Computed values

According to r2SCAN+rVV10, glassy Si–C–H (42 at.% Si, 10 at.% C and 48 at.% H, 1.973 g/cc) (remark: a learned potential made the glass) has a Young's modulus (Y) of 72.1 GPa, a mean number of nearest neighbours of 4.00, an avg. bond length of 2.284 Å, an energy of formation of 0.0829 eV atom⁻¹ and a mean normal stress (positive in compression) of 5.2 GPa. At the r2SCAN+rVV10 level, amorphous Si70N30 at 2.555 g/cm³ (remark: a learned potential made the glass) shows a Young's modulus (Y) of 160 GPa, a mean number of nearest neighbours of 3.69, an avg. bond length of 2.070 Å, an energy of formation of -0.389 eV atom⁻¹ and a mean normal stress (positive in compression) of -1.6 GPa. At the r2SCAN+rVV10 level, glassy N0.36C0.35Si0.29 (2.783 g/cc) (remark: a learned potential made the glass) shows a Young's modulus (Y) of 248 GPa, a mean number of nearest neighbours of 3.30, an avg. bond length of 1.674 Å, an energy of formation of -0.339 eV atom⁻¹ and a mean normal stress (positive in compression) of -3.1 GPa. According to r2SCAN+rVV10, amorphous Si53H36N11 at 2.211 g/cm³ (remark: a learned potential made the glass) has a Young's modulus (Y) of 92.5 GPa, a mean number of nearest neighbours of 3.85, an avg. bond length of 2.153 Å, an energy of formation of -0.0349 eV atom⁻¹ and a mean normal stress (positive in compression) of 5.1 GPa.